According to DFT (PBE), a freestanding sheet of SnMgO2 (uniaxial strain of -1.5% parallel to the shortest primitive vector) (remark: doubtful) has an EA of 1.2 eV.